formula, symmetry, system, functional, remark, substitutional energy [eV]
orthorhombic Ba2CdS3, Pnma, "strontium substitutional on barium (10-fold site), 1 in every 16 substituted", HSE06, doubtful: it includes the strain energy of another functional's geometry, 0.31
monoclinic Si4C, C2, "arsenic substitutional on silicon (site 4 of 5), 1 in every 32 substituted", LDA, doubtful: it includes the strain energy of another functional's geometry, 1.44
monoclinic SbAsTe3, C2/m, "lead substitutional on antimony, 1 in every 6 substituted", optB86b-vdW, doubtful: it includes the strain energy of another functional's geometry, -0.10
monoclinic In4Al2NP5, Pm, "tin substitutional on phosphorus (site 4 of 5), 1 in every 10 substituted", LDA, doubtful: it includes the strain energy of another functional's geometry, 1.90
TaIrZn2, F-43m, "Ni substituting for Zn (next to 4 Ir and 4 Zn), 1 in 16", r2SCAN, -, 0.96
monoclinic Ta4Nb4AsP7, Cm, "hafnium substitutional on tantalum (site 2 of 4), 1 in every 8 substituted", PBEsol, -, -0.27
tetragonal Ba2GeTe2F2, P-4m2, "antimony substitutional on tellurium, 1 in every 8 substituted", PET-MAD-S 1.6 (machine-learned potential), -, 1.30
monoclinic Y6RhZn, C2/m, "silver substitutional on zinc, 1 in every 4 substituted", r²SCAN+SOC, doubtful: it includes the strain energy of another functional's geometry, 0.25
Ca2SnO4, Pbam, "C substituting for O (5-fold site), 1 in 32", rev-vdW-DF2, doubtful: it includes the strain energy of another functional's geometry, 8.96
orthorhombic Ba2Mg4Sn3Ge, C222, "cadmium substitutional on magnesium (site 3 of 3), 1 in every 12 substituted", SOGGA11, doubtful: it includes the strain energy of another functional's geometry, 0.38
zinc-blende indium(III) nitride, -, "fluorine substitutional on nitrogen, 1 in every 16 substituted", r²SCAN+D3(BJ)-ATM, -, -1.81
tetragonal SnS2 (tin(IV) sulfide), I4_1/amd, "rhenium substitutional on tin, 1 in every 8 substituted", PET-OMat-S+D3(BJ) (machine-learned potential), -, 1.00
stibnite Sb2S3, Pnma, "As substituting for S (3-fold site), 1 in 24", MACE-MPA-0 (machine-learned potential), doubtful: it includes the strain energy of another functional's geometry, 0.99
tetragonal RhPtGa4, P4/mmm, "lead substitutional on gallium, 1 in every 16 substituted", LDA, doubtful: it includes the strain energy of another functional's geometry, 1.23
In6Al2P5As3, P1, "N substituting for P (site 3 of 5), 1 in 10", PET-OMat-S (machine-learned potential), -, 1.11
CdHgSSe, Pm, "Bi substituting for Cd (site 1 of 2), 1 in 8", SG4, doubtful: it includes the strain energy of another functional's geometry, 1.58
monoclinic Ru5Rh2Al7, P2/m, "copper substitutional on ruthenium (site 2 of 3), 1 in every 10 substituted", HSE06, -, 0.16
monoclinic Li4Ca3Si2N6, C2/m, "oxygen substitutional on nitrogen (4-fold site), 1 in every 12 substituted", SevenNet-l3i5 (machine-learned potential), -, -1.99
BaSi7P10, P1, "Te substituting for P (site 3 of 10), 1 in 20", revTPSS, doubtful: it includes the strain energy of another functional's geometry, 1.23
triclinic Na2ZrGe2O7, P-1, "fluorine substitutional on oxygen (site 4 of 7), 1 in every 14 substituted", HSE06, -, 0.75
Pt2Se3Te, P2/m, "Br substituting for Te, 1 in 4", MS-PBEl, doubtful: it includes the strain energy of another functional's geometry, 1.00
monoclinic NbTe4 (niobium tetratelluride), C2/c, "barium substitutional on niobium, 1 in every 6 substituted", r2SCAN, doubtful: it includes the strain energy of another functional's geometry, -0.60
CaBiO2I, I4mm, "Y substituting for Ca, 1 in 5", vdW-DF3-opt1, -, -0.37
monoclinic CaY2ZrAs4, P2/m, "lanthanum substitutional on calcium, 1 in every 4 substituted", HSE06, -, -1.05